First-principles data

formula, space group, case, method, result
SnIn₂CdP₄, #82, temperature: 300, Boltzmann equation in r²SCAN+rVV10, "average lattice thermal conductivity at room temperature (r2SCAN+rVV10) 25.2 W/(m·K); minimum principal component of κph(300 K) from the BTE at the r²SCAN level 24.21 W/(m·K); ratio of κL in the most conductive direction to that in the least conductive at room temperature (Boltzmann transport, r²SCAN) 1.06; mean relative phonon linewidth at room temperature (BTE, r2SCAN) 0.33 %; proportion of κL due to wave-like phonon tunnelling at room temperature (Boltzmann equation, r2SCAN) 0.37 %"
LiTe₃, #229, -, r²SCAN+rVV10, a-axis plasma frequency 7.12 eV; plasma frequency for light polarized along b 7.12 eV; ωp (E ∥ c) 7.12 eV; free-carrier plasma frequency along the direction where it is highest 7.12 eV